{"compound": "In2Al6P5As3", "space_group": "P3m1, No. 156", "system": "neutral arsenic antisite on the aluminum site (AsAl) (site 4 of 6), periodic cell with 64 atoms", "method": "r2SCAN", "average outward displacement of the defect's nearest neighbors [Å]": 0.128, "greatest distance moved by any host atom [Å]": 0.137}
{"compound": "Cd3Zn2S2Te3", "space_group": "Imm2, No. 44", "method": "r2SCAN", "ΔEf [eV per atom]": -0.6}
{"compound": "(11-20) Ba2NH surface", "space_group": "P-3m1, No. 164", "system": "9.6 Å slab", "method": "WC", "electron affinity χ [eV]": 1.1}
{"compound": "WO3", "space_group": "P4/nmm", "system": "Fe substituting for W, 25% Fe", "method": "DD-RSH-CAM", "total spin moment ms of the cell [Bohr magnetons]": 4, "max. atomic spin moment ms [Bohr magnetons]": 1.366}
{"compound": "Mg5Zn4Al4", "space_group": "I4/m", "system": "(101) surface, 3.8 Å film", "method": "PBEsol+D3(BJ)", "computed bandgap [eV]": 0.0}
{"compound": "Ti2Te3", "space_group": "C2/m", "system": "(100) surface, 18.0 Å film", "method": "HSE06", "remark": "doubtful", "electron affinity χ [eV]": 4.2}
{"compound": "(11-20) CsSrBiBr6 surface", "space_group": "P312, No. 149", "system": "3.8 Å slab", "method": "HISS", "computed bandgap [eV]": 3.8}
{"compound": "Co3Ga2Ge", "space_group": "Cmmm, No. 65", "system": "neutral germanium vacancy defect (VGe), 24-atom cell, μi = μi(pure element)", "method": "MACE-MPA-0 (machine-learned potential)", "formation energy E_f [eV]": 0.9}
{"compound": "(10-10) Hf2PdP2 surface", "space_group": "P63/mmc, No. 194", "system": "13.5 Å slab", "method": "PBEsol", "density of states N(E) averaged over approximately EF ± 0.2 eV [states/eV per atom]": 0.310}
{"compound": "SnGe2Si7", "space_group": "Imm2, No. 44", "system": "gallium at the silicon position (GaSi) (site 4 of 7), 1 in every 35 substituted", "method": "HSE06", "computed maximum gap around the Fermi energy [eV]": 0.592, "computed HOMO-LUMO gap [eV]": 0.000}
{"compound": "BaSrUNiO6", "space_group": "F-43m", "method": "HSE06", "cell volume per atom [Å^3/atom]": 14}
{"compound": "Fe4Co4Ni5", "space_group": "I4/m", "system": "(100) surface, 8.9 Å film", "method": "r2SCAN", "surface energy per unit area [J m⁻²]": 2.6}
{"compound": "Pd4Au5", "system": "(100) thin film, approx. thickness: 8 Å, orientation: {110} (parent cubic basis)", "method": "HSE06", "computed bandgap [eV]": 0.0}
{"compound": "La2Pt2Mg", "space_group": "P4/mbm", "method": "PET-OMAD-S (machine-learned potential)", "C44 [GPa]": 25.29, "maximum zone-centre vibrational frequency of the computational cell [cm^-1]": 187.2, "Hill-averaged Poisson ratio": 0.399, "polycrystalline longitudinal sound velocity [km/s]": 3.148, "transverse acoustic velocity vT in polycrystalline form [km/s]": 1.292, "θD from elastic constants [K]": 150.6}
{"compound": "Pd2ZnIn2", "system": "(100) thin film, ~10 Å thick, indexed on the ordered crystal's axes, outermost In replaced by Tl", "method": "HISS+SOC", "density of states N(E) averaged over approximately EF ± 0.2 eV [states/eV per atom]": 0.360}
{"compound": "SrPdAuSn2", "space_group": "Cmme, No. 67", "system": "bismuth at the tin position (BiSn) (4-fold site), 1 in every 12 substituted", "method": "r²SCAN+D3(BJ)-ATM+SOC", "density of states N(E) averaged over approximately EF ± 0.4 eV [states/eV per atom]": 0.417}